Measurements on AgGaS2 (I-42d) find a formation enthalpy of -302.8 kJ/mol (298 K, EMF). With LAK, we obtain for chalcopyrite AgGaS2 (I-42d) (remark: doubtful: it includes the strain energy of another functional's geometry) a ΔEf of -0.75 eV atom⁻¹. Calculations on GeSiC2 (#160) with optB88-vdW yield a direction-averaged hole mass mh (harmonic mean) of 0.434 mₑ. Calculations on TiSeN2S (#119) with DFT (PBEsol) yield a density ρ of 4.416 g/cm3, a mean NN distance of 2.068 Å, a unit cell dimension a of 3.511 Å, a unit-cell parameter c of 11.40 Å and an average Ti-site bond length (4 nearest neighbors) of 1.955 Å. With PBE+U, we obtain for K2Co2Ge2O7 (Ama2) a cell volume per atom of 15.4 Å³/atom.